outward diffusion of B at the Mo/Si-terminated tetragonal MoSi2(110) surface, 1.9 B atoms/nm², from its most stable site up to 2.15 Å deep to that on the surface | r2SCAN+rVV10 + harmonic transition-state theory on rescaled rev-vdW-DF2 geometries and vibrations (remark: not checked against measurements; metastable, as a structure with a displaced host atom lies lower; the highest saddle may be that of a move along the surface; the saddle leads to a state with a displaced host atom) | log10 of the rate constant in s⁻¹ (200 °C): 11.1 | log10 of the rate constant in s⁻¹ (300 °C): 11.4 | log10 of the rate constant in s⁻¹ (400 °C): 11.7